Calculated properties

| Compound | Symmetry | Case | Functional | Remark | Result |
|---|---|---|---|---|---|
| 4H-SiC | P63mc | F on C's site next to vanadium (V, which isn't a vacancy) on Si's site, 4H polytype, charge -1, Cs symmetry | PBEsol at r²SCAN's lattice | - | bond length F-Si (at the defect) 1.629 Å |
| Si(100)-(2×1):F with F–Si–Si–F dimers | - | F atom (bonded to Si of the surface; one of 3 alike) of reacted ClF3 (split into Cl (on Si) and 3 × F (on Si)), surface coverage 0.85 nm⁻² | r²SCAN+rVV10 | other products may be lower | bond length F-Si (to the surface) 1.60 Å; height above the adsorbate-free surface's top heavy atom -1.0 Å |